Simulation summary

an O vacancy near the interface of amorphous SiO2 on amorphous InGaZnO4 (model 2) (0.5 Å into the amorphous InGaZnO4 from interface 2, total charge 0, reaction: among the atoms of the O vacancy + H2, a step that breaks In-Si, Zn-O and H-H and forms In-O, In-O, In-O, In-H, Zn-O, Zn-O and Si-H) was studied in HISS (remark: one path at one site in one model; a more direct path may be much lower; not checked against measurements), where its energy of the transition state with respect to the neutral site plus free H2 equals 1.67 eV.